First-principles data

Formula, Space group, Case, Theory, Calculated smallest direct gap [eV]
MgZnSe2, R-3m, -3.6% biaxial strain in the (10-10) plane, DFT-HSE06, 1.558